Relaxed structures from a DFT study of Si on As's site at the Ga core of the Frank partial of vacancy type in GaAs (F-43m)

They can include metastable forms and reference structures, such as a clean host or a free molecule. Learned potentials proposed many of the starting structures, and made any amorphous part.

The defect in the dipole's cell (As307Ga308Si, net moment 0.7 μB), relaxed in r2SCAN:
616
Lattice="21.3215 -21.2769 -1.8854 20.0624 21.2769 1.9412 0 0 16.0337" pbc="T T T"
As 23.967 -11.878 0.048
Ga 26.285 -11.044 0.026
As 26.289 -8.586 0.03
Ga 28.536 -7.617 0.002
As 33.071 -7.447 0.028
Ga 7.865 -6.639 0.042
As 28.506 -5.208 0.019
Ga 24.007 -4.545 0.04
As 7.915 -4.17 0.03
Ga 30.558 -3.892 0.018
As 35.271 -3.734 0.027
Ga 10.278 -3.616 -0.033
Ga 3.35 -2.956 0.028
As 24.109 -2.111 0.038
Ga 29.558 -1.689 0.032
Ga 26.374 -1.221 0.019
As 3.497 -0.471 0.041
As 19.104 -18.347 0.087
Ga 21.486 -17.584 0.091
As 21.58 -15.12 0.07
Ga 23.936 -14.341 0.058
Ga 16.944 -14.107 0.074
As 16.999 -11.639 0.069
Ga 19.345 -10.952 0.064
Ga 12.432 -10.404 0.076
As 19.377 -8.501 0.062
As 12.445 -7.948 0.089
Ga 21.699 -7.757 0.051
Ga 14.815 -7.391 0.058
Ga 35.277 -6.242 0.05
As 21.707 -5.311 0.053
As 14.847 -4.958 0.061
Ga 17.193 -4.327 0.067
Ga 37.627 -2.845 0.054
As 17.248 -1.908 0.089
Ga 19.564 -1.171 0.067
Ga 12.705 -0.593 0.095
As 37.706 -0.351 0.056
Ga 14.955 2.121 0.217
As 12.601 1.738 0.871
Ga 9.47 7.569 1.784
As 7.358 6.183 1.936
As 14.092 7.661 1.922
As 9.533 10.028 1.872
As 16.307 11.029 1.947
Ga 11.683 11.34 1.91
Ga 27.456 -14.292 2.032
As 27.472 -11.789 2.037
Ga 29.685 -10.623 2.011
As 29.759 -8.161 2.027
Ga 25.147 -7.772 2.037
Ga 31.89 -6.78 2.034
As 25.147 -5.32 2.041
Ga 27.405 -4.391 2.023
As 31.888 -4.264 2.032
As 4.505 -3.834 2.03
Ga 6.893 -3.166 2.032
Ga 34.072 -2.92 2.032
As 27.729 -1.962 2.028
Ga 23 -1.248 2.046
As 7.174 -0.652 2.022
As 34.08 -0.303 2.037
Ga 4.812 0.316 2.019
Ga 38.952 0.447 2.043
Ga 31.883 0.977 2.017
As 22.989 1.179 2.043
Ga 25.297 1.953 2.029
As 4.967 2.818 2.008
As 32.159 3.468 2.014
Ga 7.373 3.606 2.015
Ga 34.547 4.023 2.012
As 25.305 4.361 2.02
As 18.538 4.525 2.042
Ga 27.653 4.925 2.015
Ga 20.827 5.305 2.024
As 34.649 6.515 2.011
As 27.727 7.361 2.003
As 20.846 7.744 1.991
Ga 30.108 7.862 2.005
Ga 23.161 8.481 1.994
Ga 16.338 8.589 1.961
As 30.124 10.321 1.998
As 23.188 10.924 1.98
Ga 25.528 11.605 1.986
Ga 18.613 11.87 1.962
As 25.562 14.053 1.976
As 18.635 14.324 1.952
Ga 20.975 15.107 1.964
As 21.043 17.565 1.956
As 22.679 -18.409 2.1
Ga 17.936 -17.499 2.09
As 25.116 -15.149 2.065
As 18.06 -15.017 2.079
Ga 20.42 -14.283 2.076
As 20.476 -11.818 2.067
As 13.545 -11.338 2.07
Ga 22.812 -11.05 2.054
Ga 15.899 -10.72 2.073
As 22.838 -8.591 2.052
As 15.921 -8.268 2.074
As 8.959 -7.566 2.054
Ga 18.269 -7.624 2.067
Ga 11.309 -6.962 2.063
As 18.294 -5.187 2.071
As 11.325 -4.478 2.069
Ga 20.608 -4.455 2.059
Ga 13.734 -4.114 2.067
As 20.692 -2.018 2.061
As 13.709 -1.719 2.075
Ga 16.086 -1.073 2.081
As 16.257 1.319 2.093
Ga 18.524 2.096 2.062
Ga 13.992 5.266 2.126
As 11.569 4.747 2.534
As 12.745 1.5 3.386
As 10.849 6.884 3.66
Ga 12.895 8.283 3.904
As 12.891 10.718 3.921
As 15.148 14.251 3.94
As 17.501 17.599 3.944
As 19.973 20.875 3.95
Ga 26.272 -11.043 4.042
As 26.28 -8.583 4.044
As 12.447 -7.937 4.044
Ga 28.512 -7.585 4.023
As 33.075 -7.46 4.038
As 28.494 -5.186 4.035
Ga 24.011 -4.548 4.047
Ga 30.555 -3.886 4.034
As 35.28 -3.734 4.044
Ga 3.353 -2.96 4.027
Ga 29.542 -1.694 4.016
Ga 26.372 -1.23 4.041
As 3.505 -0.476 4
As 37.71 -0.354 4.05
Ga 1.164 0.394 3.995
As 30.54 0.497 4.034
Ga 35.354 0.508 4.03
As 26.403 1.151 4.041
Ga 21.862 2.019 4.048
Ga 15.041 2.116 4.028
As 8.554 2.614 4.044
As 35.616 3.043 4.028
Ga 3.746 3.649 3.994
As 28.741 4.116 4.039
As 21.917 4.453 4.035
Ga 31.132 4.471 4.03
Ga 24.225 5.193 4.039
Ga 17.433 5.35 4.045
As 31.212 6.933 4.015
Ga 33.577 7.477 4.017
As 24.273 7.623 3.999
As 17.439 7.782 3.985
Ga 26.615 8.275 3.985
Ga 19.736 8.589 3.996
As 26.643 10.71 3.984
As 19.749 11.036 3.973
Ga 29.018 11.25 3.998
Ga 15.133 11.778 3.951
Ga 22.075 11.799 3.981
As 22.12 14.254 3.97
Ga 24.473 14.97 3.981
Ga 17.466 15.133 3.955
Ga 19.868 18.399 3.956
As 19.105 -18.348 4.1
Ga 21.491 -17.588 4.105
As 21.578 -15.123 4.084
Ga 23.933 -14.346 4.073
Ga 16.943 -14.113 4.081
As 23.959 -11.88 4.061
As 16.999 -11.645 4.074
Ga 19.345 -10.955 4.071
Ga 12.438 -10.393 4.059
As 19.378 -8.503 4.069
Ga 21.701 -7.759 4.058
Ga 14.813 -7.371 4.084
Ga 7.858 -6.635 4.058
Ga 35.28 -6.256 4.054
As 21.709 -5.313 4.06
As 14.838 -4.934 4.094
Ga 17.189 -4.324 4.077
As 7.901 -4.163 4.062
Ga 37.639 -2.85 4.059
As 24.107 -2.114 4.052
As 17.249 -1.905 4.067
Ga 19.563 -1.165 4.056
Ga 12.71 -0.786 4.135
Ga 8.248 0.112 4.146
As 19.563 1.265 4.091
As 15.17 4.51 4.087
Ga 10.269 -3.641 4.175
Ga 11.027 3.094 4.25
As 10.354 -1.223 4.814
Ga 28.62 1.824 4.797
Ga 9.556 7.327 5.784
As 9.597 9.877 5.829
As 7.346 6.146 5.899
As 13.993 7.53 5.938
Ga 11.683 11.316 5.922
Ga 27.49 -14.313 6.045
As 27.487 -11.806 6.034
Ga 29.714 -10.669 5.954
As 29.772 -8.19 6.001
Ga 25.145 -7.767 6.049
Ga 31.889 -6.782 6.036
Ga 27.404 -4.383 6.043
As 31.887 -4.262 6.043
As 4.47 -3.85 6.04
As 27.746 -1.956 6.043
As 34.132 -0.337 6.047
Ga 4.668 0.337 6.029
Ga 31.939 0.864 6.038
As 22.947 1.168 6.049
Ga 25.227 1.912 6.035
As 4.951 2.82 5.998
As 32.156 3.408 6.028
Ga 7.373 3.599 6.016
Ga 34.531 4.014 6.033
As 25.346 4.342 6.025
Ga 27.679 5.058 6.022
Ga 20.811 5.294 6.04
As 34.648 6.506 6.025
As 27.713 7.457 6.009
As 20.858 7.736 5.996
Ga 30.111 7.879 6.013
Ga 16.251 8.52 5.979
Ga 23.171 8.482 6
As 30.132 10.335 6.006
As 23.189 10.923 5.987
As 16.283 10.981 5.96
Ga 25.534 11.586 5.994
Ga 18.593 11.846 5.973
As 25.562 14.039 5.988
As 18.627 14.307 5.962
Ga 20.969 15.097 5.971
As 21.043 17.559 5.96
As 22.69 -18.408 6.113
Ga 17.933 -17.498 6.103
As 25.134 -15.15 6.074
As 18.057 -15.015 6.09
Ga 20.416 -14.282 6.085
As 20.474 -11.817 6.077
As 13.535 -11.317 6.076
Ga 22.808 -11.047 6.066
Ga 15.897 -10.733 6.078
As 22.837 -8.588 6.063
As 15.922 -8.287 6.076
As 8.973 -7.573 6.059
Ga 18.267 -7.63 6.074
Ga 11.358 -7.092 6.076
As 25.147 -5.316 6.053
As 18.289 -5.194 6.077
As 11.411 -4.664 6.083
Ga 20.604 -4.461 6.065
Ga 13.746 -4.01 6.1
Ga 6.836 -3.167 6.063
Ga 34.08 -2.944 6.052
As 20.664 -2.027 6.068
As 13.858 -1.566 6.142
Ga 22.977 -1.259 6.054
Ga 16.208 -1.03 6.088
As 6.927 -0.637 6.082
Ga 38.955 0.447 6.058
As 16.057 1.372 6.134
Ga 18.389 2.111 6.079
As 18.51 4.537 6.069
Ga 13.896 5.081 6.073
As 12.108 3.436 6.383
As 10.384 -1.187 7.342
Ga 28.62 1.826 7.27
As 10.703 6.864 7.841
Ga 12.827 8.206 7.935
As 12.873 10.67 7.933
As 15.142 14.246 7.949
Ga 26.285 -11.044 8.043
As 26.289 -8.586 8.047
Ga 28.536 -7.618 8.021
As 33.069 -7.448 8.048
As 28.508 -5.209 8.035
As 7.915 -4.17 8.047
Ga 10.279 -3.616 7.984
Ga 3.352 -2.956 8.045
Ga 26.37 -1.224 8.038
Ga 8.335 0.207 7.963
Ga 1.162 0.395 8.033
As 30.538 0.497 8.04
As 26.404 1.156 8.03
As 8.585 2.822 8.044
As 35.616 3.04 8.04
Ga 3.765 3.65 8.003
As 28.74 4.122 8.01
As 21.925 4.451 8.038
Ga 31.133 4.472 8.022
Ga 24.23 5.191 8.012
As 31.212 6.935 8.017
Ga 33.574 7.491 8.024
As 24.271 7.622 8.01
As 17.448 7.781 7.98
Ga 26.613 8.272 8.03
Ga 19.743 8.586 7.99
As 26.639 10.706 8.01
As 19.75 11.032 7.979
Ga 29.012 11.247 8.008
Ga 15.112 11.762 7.955
Ga 22.074 11.794 7.988
As 22.111 14.247 7.978
Ga 24.46 14.959 7.985
Ga 17.464 15.13 7.962
As 17.504 17.6 7.954
Ga 19.877 18.402 7.963
As 19.995 20.879 7.955
As 19.104 -18.347 8.109
Ga 21.487 -17.584 8.109
As 21.58 -15.12 8.088
Ga 23.936 -14.341 8.075
Ga 16.944 -14.107 8.095
As 23.967 -11.877 8.065
As 16.999 -11.639 8.086
Ga 19.345 -10.952 8.081
Ga 12.431 -10.404 8.094
As 19.377 -8.501 8.079
As 12.445 -7.948 8.105
Ga 21.699 -7.757 8.068
Ga 14.815 -7.391 8.075
Ga 7.865 -6.64 8.059
Ga 35.279 -6.255 8.067
As 21.706 -5.311 8.069
As 14.847 -4.958 8.077
Ga 24.007 -4.546 8.056
Ga 17.193 -4.327 8.084
Ga 30.557 -3.889 8.052
As 35.28 -3.733 8.067
Ga 37.64 -2.851 8.071
As 24.106 -2.112 8.055
As 17.248 -1.908 8.106
Ga 29.544 -1.696 8.051
Ga 19.564 -1.171 8.085
Ga 12.704 -0.594 8.111
As 3.5 -0.472 8.056
As 37.711 -0.356 8.066
Ga 35.355 0.506 8.065
As 19.569 1.259 8.052
Ga 21.866 2.017 8.053
As 15.112 4.525 8.116
Ga 17.389 5.352 8.078
Ga 14.956 2.121 8.233
Ga 10.727 4.358 8.158
As 12.601 1.738 8.886
Ga 9.47 7.569 9.802
As 14.092 7.66 9.939
As 9.532 10.028 9.89
Ga 11.683 11.338 9.928
Ga 27.456 -14.292 10.049
Ga 29.684 -10.624 10.029
As 29.759 -8.161 10.046
Ga 27.405 -4.391 10.039
As 4.505 -3.834 10.048
Ga 6.893 -3.166 10.049
As 27.729 -1.962 10.043
As 7.174 -0.652 10.038
Ga 4.812 0.316 10.036
Ga 25.297 1.953 10.045
As 4.967 2.818 10.025
As 32.159 3.468 10.041
Ga 7.373 3.606 10.032
Ga 34.547 4.023 10.05
As 25.305 4.361 10.036
Ga 27.653 4.925 10.035
Ga 20.827 5.305 10.04
As 7.358 6.183 9.953
As 34.649 6.514 10.029
As 27.727 7.36 10.018
As 20.846 7.743 10.008
Ga 30.108 7.862 10.023
Ga 23.162 8.481 10.011
Ga 16.339 8.587 9.977
As 30.124 10.321 10.014
As 23.188 10.924 9.997
As 16.308 11.027 9.964
Ga 25.528 11.605 10.003
Ga 18.614 11.869 9.979
As 25.563 14.052 9.993
As 18.637 14.323 9.97
Ga 20.977 15.105 9.98
As 21.045 17.564 9.974
As 22.677 -18.409 10.118
Ga 17.926 -17.497 10.111
As 25.116 -15.149 10.082
As 18.062 -15.015 10.097
Ga 20.419 -14.281 10.094
As 20.477 -11.817 10.084
As 27.472 -11.789 10.055
As 13.546 -11.337 10.087
Ga 22.812 -11.049 10.072
Ga 15.899 -10.719 10.09
As 22.838 -8.59 10.069
As 15.921 -8.267 10.09
Ga 25.148 -7.772 10.054
As 8.959 -7.566 10.07
Ga 18.269 -7.624 10.084
Ga 11.309 -6.962 10.08
Ga 31.89 -6.78 10.059
As 25.147 -5.32 10.057
As 18.294 -5.186 10.088
As 11.325 -4.478 10.086
Ga 20.609 -4.454 10.076
As 31.888 -4.264 10.058
Ga 13.734 -4.114 10.083
Ga 34.072 -2.92 10.074
As 20.692 -2.018 10.079
As 13.709 -1.719 10.092
Ga 23.001 -1.248 10.063
Ga 16.086 -1.073 10.098
As 34.08 -0.303 10.058
Ga 38.953 0.447 10.073
Ga 31.883 0.977 10.056
As 22.99 1.179 10.058
As 16.257 1.319 10.11
Ga 18.524 2.096 10.078
As 18.539 4.525 10.059
Ga 13.993 5.266 10.142
As 11.569 4.747 10.551
As 12.745 1.5 11.402
As 10.849 6.885 11.677
Ga 12.895 8.284 11.921
As 12.891 10.718 11.939
Ga 28.511 -7.584 12.042
Ga 3.351 -2.959 12.044
Ga 29.556 -1.687 12.035
As 3.503 -0.476 12.015
Ga 1.16 0.393 12.012
Ga 15.041 2.116 12.044
As 35.618 3.033 12.047
Ga 3.744 3.649 12.011
As 31.212 6.936 12.031
Ga 33.578 7.477 12.038
As 24.274 7.623 12.015
As 17.439 7.782 12.002
Ga 26.615 8.275 12.002
Ga 19.736 8.589 12.013
As 26.643 10.71 12.001
As 19.749 11.036 11.991
Ga 29.018 11.25 12.015
Ga 15.133 11.778 11.966
Ga 22.075 11.799 11.998
As 15.148 14.251 11.959
As 22.12 14.254 11.988
Ga 24.473 14.97 11.998
Ga 17.466 15.133 11.971
As 17.501 17.599 11.966
Ga 19.869 18.399 11.972
As 19.974 20.875 11.961
As 19.101 -18.351 12.117
Ga 21.483 -17.59 12.122
As 21.578 -15.124 12.1
Ga 23.932 -14.346 12.09
Ga 16.941 -14.111 12.098
As 23.959 -11.88 12.078
As 17 -11.643 12.091
Ga 19.345 -10.953 12.088
Ga 26.272 -11.043 12.06
Ga 12.438 -10.392 12.076
As 26.28 -8.583 12.061
As 19.379 -8.502 12.086
As 12.448 -7.936 12.061
Ga 21.702 -7.758 12.075
As 33.076 -7.46 12.059
Ga 14.814 -7.371 12.101
Ga 7.858 -6.636 12.075
Ga 35.279 -6.244 12.071
As 21.71 -5.312 12.077
As 28.493 -5.185 12.051
As 14.838 -4.933 12.111
Ga 24.011 -4.547 12.064
Ga 17.19 -4.324 12.094
As 7.9 -4.163 12.079
Ga 30.556 -3.889 12.069
As 35.27 -3.735 12.085
Ga 37.627 -2.844 12.076
As 24.111 -2.113 12.068
As 17.249 -1.905 12.084
Ga 19.564 -1.165 12.073
Ga 26.377 -1.227 12.061
As 37.706 -0.35 12.06
As 30.536 0.505 12.068
Ga 35.327 0.484 12.121
As 26.398 1.153 12.058
As 19.563 1.265 12.107
Ga 21.862 2.019 12.064
As 8.553 2.614 12.061
As 28.742 4.119 12.057
As 15.17 4.51 12.104
As 21.916 4.453 12.052
Ga 31.134 4.473 12.062
Ga 24.224 5.192 12.056
Ga 17.433 5.35 12.062
Ga 10.268 -3.641 12.192
Ga 12.709 -0.785 12.151
Ga 8.247 0.112 12.163
Ga 11.025 3.094 12.266
As 10.354 -1.222 12.831
Ga 28.614 1.827 12.814
Ga 9.556 7.327 13.802
As 9.598 9.877 13.847
As 7.346 6.146 13.916
Ga 11.682 11.318 13.94
Ga 29.714 -10.668 13.971
As 29.773 -8.19 14.018
Ga 4.665 0.337 14.046
As 4.95 2.82 14.015
As 32.15 3.398 14.045
Ga 7.372 3.599 14.033
As 25.345 4.342 14.042
Ga 27.677 5.059 14.039
As 34.648 6.504 14.042
As 13.993 7.53 13.955
As 27.713 7.458 14.026
As 20.858 7.736 14.014
Ga 30.112 7.881 14.03
Ga 16.251 8.521 13.996
Ga 23.171 8.482 14.017
As 30.132 10.336 14.022
As 23.189 10.923 14.004
As 16.282 10.983 13.977
Ga 25.534 11.586 14.011
Ga 18.592 11.848 13.99
As 25.562 14.039 14.005
As 18.625 14.309 13.979
Ga 20.967 15.098 13.987
As 21.041 17.559 13.978
As 22.688 -18.408 14.129
Ga 17.924 -17.495 14.116
As 25.134 -15.15 14.09
As 18.058 -15.013 14.105
Ga 20.415 -14.281 14.101
Ga 27.49 -14.313 14.062
As 20.475 -11.816 14.093
As 27.487 -11.806 14.051
As 13.536 -11.316 14.094
Ga 22.808 -11.046 14.082
Ga 15.898 -10.732 14.095
As 22.837 -8.588 14.08
As 15.923 -8.286 14.093
Ga 25.145 -7.767 14.066
As 8.973 -7.573 14.077
Ga 18.268 -7.629 14.091
Ga 11.358 -7.091 14.093
Ga 31.885 -6.772 14.053
As 25.146 -5.316 14.069
As 18.29 -5.193 14.094
As 11.411 -4.663 14.1
Ga 20.604 -4.461 14.082
Ga 27.403 -4.382 14.059
As 31.907 -4.263 14.059
Ga 13.746 -4.009 14.117
As 4.468 -3.849 14.057
Ga 6.835 -3.167 14.08
Ga 34.065 -2.824 14.068
As 20.665 -2.027 14.085
As 27.748 -1.956 14.06
Ga 22.979 -1.259 14.07
Ga 16.207 -1.03 14.105
As 6.925 -0.636 14.099
Si 34.125 -0.329 14.064
Ga 38.948 0.438 14.075
Ga 32 0.825 14.055
As 22.944 1.167 14.066
Ga 25.223 1.913 14.052
Ga 18.389 2.111 14.096
Ga 34.527 4.008 14.05
As 18.509 4.537 14.086
Ga 13.894 5.08 14.089
Ga 20.81 5.294 14.057
As 13.858 -1.565 14.159
As 16.057 1.373 14.151
As 12.108 3.433 14.399
Ga 28.614 1.829 15.287
As 10.384 -1.186 15.359
As 10.704 6.862 15.858
As 12.873 10.67 15.95
Ga 8.334 0.208 15.979
Ga 1.158 0.395 16.049
As 30.534 0.506 16.04
Ga 35.328 0.482 16.009
As 26.399 1.159 16.048
Ga 3.763 3.649 16.02
As 28.741 4.125 16.026
Ga 31.135 4.475 16.023
Ga 24.229 5.191 16.029
As 31.212 6.937 16.034
Ga 33.574 7.492 16.037
As 24.271 7.622 16.027
As 17.447 7.782 15.997
Ga 12.827 8.206 15.951
Ga 26.613 8.272 16.047
Ga 19.742 8.586 16.007
As 26.639 10.706 16.027
As 19.749 11.033 15.996
Ga 29.013 11.247 16.025
Ga 15.111 11.767 15.972
Ga 22.073 11.794 16.005
As 15.139 14.248 15.966
As 22.11 14.248 15.995
Ga 24.459 14.959 16.002
Ga 17.459 15.135 15.978
As 17.498 17.603 15.97
Ga 19.871 18.403 15.98
As 19.993 20.88 15.972
As 19.568 1.259 16.07
Ga 21.865 2.017 16.071
As 8.584 2.822 16.06
As 35.618 3.031 16.055
As 15.111 4.525 16.133
As 21.924 4.451 16.056
Ga 17.388 5.352 16.095
Ga 10.727 4.354 16.174
